DFT results

The (1 2 1) surface plane of gamma-Ca2GeO4 was studied in r²SCAN, where its surface formation energy equals 1.11 J m-2.

The (4 0 1) surface plane of BiOS in Cmce was studied in r2SCAN+rVV10, where its surface formation energy equals 0.51 J m-2.

Within r2SCAN+rVV10, the (211) surface of SrLa2Te4 in I-42d is found to have a surface formation energy of 0.67 J m-2.

Within r²SCAN, the (1 1 -1) surface plane of Mg7Pd2Ga2 in C2/m is found to have a surface formation energy of 0.90 J m-2.

Within r²SCAN, the (3 1 0) surface plane of Cr3Si-type V3Pt is found to have a surface formation energy of 2.79 J m-2.

Within r²SCAN, the (01-18) surface of YBiSe3 in R3m is found to have a surface formation energy of 0.41 J m-2.

Within r²SCAN, the (150) surface of Hf3AlC in Cmcm is found to have a surface formation energy of 2.18 J m-2.

Within r²SCAN, the (10-14) surface plane of rhombohedral AlF3 is found to have a surface formation energy of 1.17 J m-2.

The (3 2 1) surface plane of A15 V3Au was studied in r²SCAN, where its surface formation energy equals 2.36 J m-2.

Within PBEsol, the (1 0 -1) surface plane of Sr3AgZn in P21/m is found to have a surface formation energy of 0.51 J m-2.

Within PBEsol, the (105) surface of Y2BC2 in I4/mmm is found to have a surface formation energy of 1.84 J m-2.

The (1 1 2) surface plane of Mn2CoSn in Imm2 was studied in r²SCAN, where its surface formation energy equals 1.03 J m-2.